| formula | space group | theory | result |
|---|---|---|---|
| Gd2Hf2O7 | Fd-3m | harmonic phonons in HSE06 (as a correction to r2SCAN's, with PBEsol's Born charges) | HSE06 mean phonon frequency ⟨ω⟩ 316 1/cm; ZPE (HSE06) 58.7 meV per atom; HSE06 frequency of the lowest cell-doubling zone-boundary mode (imaginary modes shown as negative) 26 1/cm; maximum phonon frequency (HSE06) 799 1/cm |
| chalcopyrite CdGeP2 | I-42d | harmonic phonons in HSE06 (as a correction to r2SCAN's) | HSE06 mean phonon frequency ⟨ω⟩ 226 1/cm; ZPE (HSE06) 42.0 meV per atom; HSE06 frequency of the softest primitive-cell-doubling mode (negative values denote imaginary frequencies) 57 1/cm; maximum phonon frequency (HSE06) 404 1/cm |